Calculated properties

hexagonal TaRuGe (space group P-6m2) by GAM → Debye temperature (elastic) 400.6 K
trigonal Sn₃S₅Se (space group P31m), ultrathin sheet, 2 layers by HSE06+D3 → computed band-gap energy 2.22 eV
NbPdSi (space group Pnma), (110) surface, 6.5 Å film by HISS → DOS within ~0.2 eV of EF 0.465 states/eV per atom
LaRuSn3 (space group I4mm), (100) surface, 7.1 Å film by r²SCAN → average nearest-neighbor distance ⟨dNN⟩ 2.743 Å, slab thickness between the outermost nuclei 5.106 Å, closest atom–atom distance 2.530 Å
orthorhombic Cs₂PtP₂ (space group Cmcm), Vac(P)×, 30-atom cell by HSE (remark: doubtful: a missing or small moment may come from starting with too little spin, or none) → computed largest eigenvalue gap in the neighborhood of the Fermi level 0.753 eV, computed ε(lowest unoccupied) − ε(highest occupied) 0.000 eV
tetragonal TaC (space group I4/mmm), Nᵢ×, under -1.6% of biaxial strain in the (001) plane, 32-atom cell by GGA-PBEsol → DOS within ~0.4 eV of EF 0.280 states/eV per atom
trigonal Mo₃VS₃Se₅ (space group P3m1), Al(Mo) (site 1 of 3), 1 in 9 by HSE03 → net μ_spin per cell 5.824 μB, maximum site-projected spin moment 1.200 μB
rhombohedral Sr₂SbBr (space group R-3m) by PET-MAD-S 1.6 (machine-learned potential) → arithmetic mean of the Voigt and Reuss shear moduli 16.98 GPa, Young's modulus (Voigt–Reuss–Hill average) 41.78 GPa, C11 52.92 GPa, C12 17.11 GPa, C13 13.79 GPa, C33 39.78 GPa